{"formula": "vacuum-separated Hf0.5Zr0.5O2 (111) slab containing 5 cation planes and constructed from the non-centrosymmetric orthorhombic structure (space group Pca2_1)", "case": "polar c axis, layer-by-layer Hf/Zr ordering, 3 adsorbed NH3 per face per 45 Å² surface unit cell", "xc": "r2SCAN+rVV10", "remark": "not checked against measurements", "mean M–(μ_4-O) bond distance on the face with negative bound charge [Å]": 2.19, "mean QTAIM charge of O coordinated by 4 cations at the negative-polarization surface [e]": -1.34}
{"formula": "Sr2Rh5B4", "sg": "Fmmm", "case": "structure optimized with r2SCAN, axes chosen so that c > b > a", "xc": "LAK", "ballistic-limit conductance per cross-sectional area, current crossing the (001) plane [×10¹⁵ S/m²]": 0.365, "ballistic-limit conductance per cross-sectional area, current crossing the (100) plane [×10¹⁵ S/m²]": 0.398, "ballistic-limit conductance per cross-sectional area, current crossing the (010) plane [×10¹⁵ S/m²]": 0.348, "ballistic-limit conductance per cross-sectional area, current crossing the (110) plane [×10¹⁵ S/m²]": 0.397, "ballistic-limit conductance per cross-sectional area, current crossing the (101) plane [×10¹⁵ S/m²]": 0.391, "ballistic-limit conductance per cross-sectional area, current crossing the (011) plane [×10¹⁵ S/m²]": 0.378}
{"formula": "pristine Mo(110) compared with an amorphous Si3N4 surface carrying 4.3 NH2 and 4.3 NH groups per nm²", "case": "initial uptake of bis(acetylacetonato)dioxomolybdenum after the inhibitor bis(dimethylamino)dimethylsilane (100 Pa; a full layer wherever it stays), precursor gas at 10 Pa", "xc": "transition-state theory on optB88-vdW//r2SCAN+rVV10 (no better than guessing on published processes)", "remark": "r2SCAN+rVV10 missed its lab check on sticking probabilities; first steps on ideal surfaces, not a film's selectivity; one patch of a glass that a learned potential made; the slab has a lower form; this approach missed its lab check on selectivity; uptake on Mo(110) may be too high; uptake on Si3N4 may be too low", "base-10 logarithm of the uptake rate on Mo(110) relative to Si3N4 at 250 °C": -4.0, "base-10 logarithm of the uptake rate on Mo(110) relative to Si3N4 at 350 °C": -3.8}
{"formula": "TaSi2", "sg": "P6_222", "case": "manganese interstitial (Mn_i)", "xc": "optB86b-vdW on r2SCAN geometries", "remark": "not checked against measurements", "solution energy of Mn relative to bulk Mn [eV]": 1.84}
{"formula": "initially bare Si(100), with buckled dimers (p(2×2)), after adsorbing 6.8 HBr per nm²", "case": "removal of one surface atom as SiHBr2(g), 1.18 nm² cell", "xc": "r2SCAN+rVV10", "remark": "not checked against measurements; a rebuilt layer, which a real surface needn't reach; an upper bound", "energy of removal at the most favourable site found, using surface ligands where any are needed [eV]": 2.95}
{"formula": "the gas-phase dissociative ionization e⁻ + Rh(MeCp)(cod) → Rh(cod)⁺ + MeCp + 2 e⁻", "case": "cod: 1,5-cyclooctadiene", "xc": "r2SCAN-D4//ωB97X-D3(BJ)", "remark": "not checked against measurements", "thermochemical threshold at 0 K [eV]": 9.75}
{"formula": "amorphous SiO2 with 4.1 OH per nm²", "case": "reaction O-[C2H6ClSi]* + MoCl5 → O-MoCl4* + [C2H6ClSi]Cl at a full inhibitor layer of dichlorodimethylsilane (bound by SiMe2Cl2 + H* → SiC2H6Cl* + HCl; 2.8 per nm²), 1.45 nm² cell", "xc": "rev-vdW-DF2//r2SCAN+rVV10", "remark": "not checked against measurements; an unconfirmed saddle; one patch of a glass that a learned potential made; the slab has a lower form", "energy of the transition state with respect to the separated reactants [eV]": 2.05, "Ea from the adsorbed state [eV]": 2.51}
{"formula": "a-Al2O3 (7.2 OH/nm²)", "case": "reaction O-H* + MoO2Cl2 → O-MoO2Cl* + HCl at a full inhibitor layer of ethanethiol (bound by EtSH + OH* → C2H5S* + H2O; 4.5 per nm²), 1.11 nm² of surface per supercell", "xc": "r2SCAN+rVV10", "remark": "an unconfirmed saddle; one patch of a glass that a learned potential made; the slab has a lower form", "Bader charge of the reacting O atom at the transition state [e]": -1.33, "Bader charge of the reacting H atom at the transition state [e]": 0.59, "Bader charge of the reacting Mo atom at the transition state [e]": 2.52, "Bader charge of the reacting Cl atom at the transition state [e]": -0.67}